Task: estimate the hybrid DFT (HSE06) result for Ba on the Al site in ordered In0.25Al0.75As in No. 215 (ordered compound, μi set to the pure elements) (remark: not checked against measurements).
Answer: defect formation energy E^f for a mid-gap Fermi level 1.53 eV, energetically most favorable charge state, Fermi level halfway between VBM and CBM -1 e, formation energy at the VBM for charge state +1 1.57 eV, formation energy at the VBM for charge state 0 1.80 eV and formation energy at the VBM for charge state -1 2.61 eV

Task: estimate the rev-vdW-DF2 with HSE06 band edges result for Sc on As's site in monoclinic As2Se3 in P21/c (on the 4e site with 3 Se neighbours at a mean 2.42 Å, with the pure elements as reservoirs) (remark: not checked against measurements).
Answer: defect formation energy E^f for a mid-gap Fermi level -2.96 eV and energetically most favorable charge state, Fermi level halfway between VBM and CBM 0.00 e

Task: estimate the rev-vdW-DF2 with HSE06 band edges result for In on the Ga site in ordered Ga0.5Al0.5Sb in No. 115 (ordered compound, μi set to the pure elements) (remark: not checked against measurements).
Answer: defect formation energy E^f for a mid-gap Fermi level 0.28 eV and energetically most favorable charge state, Fermi level halfway between VBM and CBM 0.00 e

Q: What does rev-vdW-DF2 with HSE06 band edges give for interstitial H in Mg3CdTe4 in P-43m (an ordered alloy, with the pure elements as reservoirs) (remark: a lower state may be missing; not checked against measurements)?
A: The defect formation energy E^f for a mid-gap Fermi level is 1.24 eV and the energetically most favorable charge state, Fermi level halfway between VBM and CBM is -1 e.

Q: What does r2SCAN with HSE06 band edges give for As on the O site in cassiterite (tin dioxide) (atoms exchanged with reservoirs of the pure elements) (remark: an unsure finite-size correction; not checked against measurements)?
A: The defect formation energy E^f for a mid-gap Fermi level is 3.40 eV and the energetically most favorable charge state, Fermi level halfway between VBM and CBM is 5 e.

Q: What does rev-vdW-DF2 with HSE06 band edges give for an interstitial Fe atom in Al7BN8 in No. 8 (ordered compound, μi set to the pure elements) (remark: a lower state may be missing; not checked against measurements)?
A: The defect formation energy E^f for a mid-gap Fermi level is 3.53 eV and the energetically most favorable charge state, Fermi level halfway between VBM and CBM is 0.00 e.

Q: What does r2SCAN with HSE06 band edges give for Er on the Al site in luzonite Ga0.75Al0.25As in No. 215 (ordered compound, μi set to the pure elements) (remark: the guest's 4f shell is frozen; not checked against measurements)?
A: The defect formation energy E^f for a mid-gap Fermi level is -0.05 eV and the energetically most favorable charge state, Fermi level halfway between VBM and CBM is 0.00 e.

Task: estimate the hybrid DFT (HSE06) result for Ir on the Ga site in ordered Ga0.25Al0.75P in No. 215 (ordered compound, μi set to the pure elements) (remark: a hybrid suits this metal reservoir poorly; not checked against measurements).
Answer: defect formation energy E^f for a mid-gap Fermi level 2.29 eV, energetically most favorable charge state, Fermi level halfway between VBM and CBM 0.00 e, formation energy at the VBM for charge state +2 1.09 eV, formation energy at the VBM for charge state +1 1.37 eV, formation energy at the VBM for charge state 0 2.29 eV and formation energy at the VBM for charge state -1 3.68 eV

Task: estimate the hybrid DFT (HSE06) result for Si on the Sn site in alpha-tin monoxide (atoms exchanged with reservoirs of the pure elements) (remark: an unsure finite-size correction; not checked against measurements).
Answer: defect formation energy E^f for a mid-gap Fermi level -0.22 eV

Task: estimate the r2SCAN+rVV10 with HSE06 band edges result for Mn on the Al site in ordered In0.75Al0.25As in No. 215 (ordered compound, μi set to the pure elements) (remark: not checked against measurements).
Answer: defect formation energy E^f for a mid-gap Fermi level 0.99 eV and energetically most favorable charge state, Fermi level halfway between VBM and CBM -1 e

Task: estimate the hybrid DFT (HSE06) result for an interstitial Ti atom in C-type lanthana (atoms exchanged with reservoirs of the pure elements) (remark: a lower state may be missing; a hybrid suits this metal reservoir poorly; not checked against measurements).
Answer: defect formation energy E^f for a mid-gap Fermi level -2.38 eV, energetically most favorable charge state, Fermi level halfway between VBM and CBM 4 e, formation energy at the VBM for charge state +4 -12.27 eV, formation energy at the VBM for charge state +3 -9.21 eV, formation energy at the VBM for charge state +2 -5.67 eV and formation energy at the VBM for charge state +1 -1.74 eV

Task: estimate the r2SCAN with HSE06 band edges result for Co on the Ti site in rutile (titanium dioxide) (atoms exchanged with reservoirs of the pure elements) (remark: not checked against measurements).
Answer: defect formation energy E^f for a mid-gap Fermi level 6.73 eV and energetically most favorable charge state, Fermi level halfway between VBM and CBM -1 e

Q: What does r2SCAN with HSE06 band edges give for interstitial Ta in MgAl2O4 spinel in Fd-3m (with the pure elements as reservoirs) (remark: a lower state may be missing; an unsure finite-size correction; not checked against measurements)?
A: The defect formation energy E^f for a mid-gap Fermi level is 6.10 eV and the energetically most favorable charge state, Fermi level halfway between VBM and CBM is 4 e.

Task: estimate the r2SCAN+rVV10 with HSE06 band edges result for Sc on the Ge site in ordered GeSe0.75S0.25 in No. 2 (ordered alloy, Wyckoff site 2i with 1 S and 2 Se neighbors at an average distance of 2.53 Å, chemical potentials of the pure elements) (remark: not checked against measurements).
Answer: defect formation energy E^f for a mid-gap Fermi level -2.92 eV and energetically most favorable charge state, Fermi level halfway between VBM and CBM 1 e

Q: What does r2SCAN with HSE06 band edges give for an interstitial Ru atom in WO3 (tungsten(VI) oxide) in No. 14 (atoms exchanged with reservoirs of the pure elements) (remark: a lower state may be missing; an unsure finite-size correction; not checked against measurements)?
A: The defect formation energy E^f for a mid-gap Fermi level is -2.08 eV and the energetically most favorable charge state, Fermi level halfway between VBM and CBM is 5 e.

Q: What does rev-vdW-DF2 with HSE06 band edges give for Ni on the Mg site in ordered Mg0.25Zn0.75Se in No. 215 (ordered compound, μi set to the pure elements) (remark: not checked against measurements)?
A: The defect formation energy E^f for a mid-gap Fermi level is 2.90 eV and the energetically most favorable charge state, Fermi level halfway between VBM and CBM is 0.00 e.